At the r²SCAN+rVV10 level, Zr2SiAs3 (space group P-4m2) shows a theoretical bandgap energy of 0.00 eV.

At the HSE06 hybrid DFT level, NaBeH3 (space group Immm) shows a theoretical bandgap energy of 4.54 eV.

At the HSE06 hybrid DFT level, Cs2SiOTe2 (space group P2_1/m) shows a theoretical bandgap energy of 3.01 eV.

At the DD-RSH-CAM with spin-orbit coupling level, LiAgBr2 (space group I-42d) shows a theoretical bandgap energy of 5.48 eV.

At the HSE06 hybrid DFT level, HCN (space group Imm2) shows a theoretical bandgap energy of 7.81 eV.

At the r²SCAN+D4 level, ScGaCl4 (space group P2/c) shows a theoretical bandgap energy of 2.93 eV.

According to HSE06 hybrid DFT, KNaLiP (space group P-3m1) has a theoretical bandgap energy of 1.23 eV.

At the HSE06 hybrid DFT level, Pb2SnBr6 (space group I4/mmm) shows a theoretical bandgap energy of 3.13 eV.

At the HSE06 hybrid DFT level, BaSiH2 (space group Pnma) shows a theoretical bandgap energy of 0.46 eV.

According to HSE06 hybrid DFT, Cs2CdI2Cl2 (space group I4/mmm) has a theoretical bandgap energy of 3.41 eV.

According to HSE06 hybrid DFT, LiThCuP2 (space group P3m1) has a theoretical bandgap energy of 1.03 eV.

At the HSE06 hybrid DFT level, CuBeF4 (space group P2_1/c) shows a theoretical bandgap energy of 5.02 eV.

According to HSE06 hybrid DFT, LiScS2 (space group R-3m) has a theoretical bandgap energy of 2.50 eV.

According to HSE06 hybrid DFT, BiI2Br (space group Pnma) has a theoretical bandgap energy of 2.46 eV.

At the HSE06 hybrid DFT level, Rb(AsF3)(BF4) (space group P213) shows a theoretical bandgap energy of 8.10 eV.

At the r²SCAN+rVV10 level, CsSnVO4 (space group P3m1) shows a theoretical bandgap energy of 3.26 eV.

At the HSE06 hybrid DFT level, BaAlSiH (space group P-3m1) shows a theoretical bandgap energy of 0.27 eV.

At the r²SCAN+rVV10 level, CsBaH3 (space group P4/mbm) shows a theoretical bandgap energy of 2.33 eV.

According to r²SCAN+rVV10, Sn3Sb2 (space group R-3m) has a theoretical bandgap energy of 0.00 eV. In experiments on Sn3Sb2 (phase not stated), the band gap is 0 eV (a metal, no gap).

At the G0W0 with spin-orbit coupling level, Au2SO4 (space group I4_1/a) shows a theoretical bandgap energy of 3.64 eV.

According to r²SCAN+rVV10, CsSrPSe2S2 (space group Pnma) has a theoretical bandgap energy of 2.26 eV.

According to GW (G0W0@r²SCAN), MgZrN2 (space group R-3m) (start: r²SCAN) has a theoretical bandgap energy of 2.15 eV.

According to DD-r²SCANH with spin-orbit coupling, NaIrCdH6 (space group F-43m) has a theoretical bandgap energy of 5.33 eV.

At the DD-r²SCANH with spin-orbit coupling level, LaTaF8 (space group P422) shows a theoretical bandgap energy of 9.10 eV.